Simulation summary

Q: What does PBEsol ΔSCF on r2SCAN+rVV10 geometries give for a surface In atom (bonded to 5 O; 1.5 Å below the adsorbate-free surface's top heavy atom) beside the adsorbed product of the step O-H* + InMe3 → O-InMe2* + CH4 on hydroxylated bixbyite In2O3(111), with 3.4 bridging OH per nm² (coverage 0.56 per nm²) (remark: its lab check passed, but had no case like this; its calibration, in a metal, may not carry over; the product may have lower forms)?
A: The EB(In 3d5/2) (adsorbate-free surface E_vac = 0, calibrated to one experimental line) is 448.66 eV.

Task: estimate the HSE06 ΔSCF on r2SCAN+rVV10 geometries result for an In atom (in C2H6In; bonded to 2 C, and to 2 O of the surface) of the adsorbed product of the step O-H* + InMe3 → O-InMe2* + CH4 on hydroxylated (0001) slab of hexagonal La₂O₃ (OH coverage: 10.0 nm⁻²) (adsorbed at a surface density of 0.83 × 10¹⁴ per cm²) (remark: its lab check passed, but had no case like this; one of several forms of this termination; the surface is metastable, as it has a lower form; its calibration, in a metal, may not carry over; the product may have lower forms; a little less sure, as it converged slowly).
Answer: EB(In 3d5/2) (adsorbate-free surface E_vac = 0, calibrated to one experimental line) 448.21 eV

Q: What does PBEsol ΔSCF on r2SCAN+rVV10 geometries give for an In atom (in C2H6In; bonded to 2 C, and to Si of the surface) of the adsorbed product of the step Si-H* + InMe3 → Si-InMe2* + CH4 on dimerized (100) surface of Si₀.₅Ge₀.₅ with (2×1) periodicity and one hydrogen atom adsorbed on each dimer atom (adsorbed at a surface density of 0.82 × 10¹⁴ per cm²) (remark: its lab check passed, but had no case like this; one random arrangement of the alloy; its calibration, in a metal, may not carry over; the product may have lower forms)?
A: The EB(In 3d5/2) (adsorbate-free surface E_vac = 0, calibrated to one experimental line) is 449.09 eV.

Task: estimate the r2SCAN ΔSCF on r2SCAN+rVV10 geometries result for a surface In atom (bonded to 3 P, and to O of the adsorbate; 0.5 Å below the adsorbate-free surface's top heavy atom) beside intact adsorbed RuO4 on bare InP(110) (coverage 0.68 per nm²) (remark: its lab check passed, but had no case like this; partly dissociated, with a bond stretched by over 18%; its calibration, in a metal, may not carry over; at best metastable, as a reacted form is lower).
Answer: EB(In 3d5/2) (adsorbate-free surface E_vac = 0, calibrated to one experimental line) 449.42 eV